Simulation summary

BaRu2O8 (space group #12), (22-1)-oriented surface / r2SCAN / γ_surf: 0.13 J/m^2
In2AlF9 (space group #150), (10-10)-oriented surface / r2SCAN / γ_surf: 0.88 J/m^2
CaLaRu (space group P4/mmm) / r2SCAN / G: 17 GPa / elastic modulus (E): 47 GPa
Ag5Mn4Ga5CrTe15 (space group #8) / HSE06 / calculated E_gap: 1.09 eV
CoZn3 (space group I4/mmm) / r2SCAN / E_form: -0.03 eV per atom
Y2Ge3 (space group #71) / r2SCAN / width of the spectral range with hyperbolic behavior: 0.00 eV / CIE 1976 a,b chroma: 1 / L* value: 79 / redness (a*): -1 / b*: 0.0 / minimum plasma frequency over polarization directions: 3.13 eV
MgAs2 (space group #98) / r2SCAN+rVV10 / density: 4.04 g cm⁻³ / energy relative to the most stable decomposition products: 48 meV atom⁻¹ / E_coh per atom: 3.06 eV per atom
TbBiV2W2O12 (space group Pc) / r2SCAN+U (remark: 4f moments left out) / max. atomic moment: 1.49 μB / magnetic energy difference ΔE = E_other − EFM (lowest-energy other order): 3 meV per magnetic atom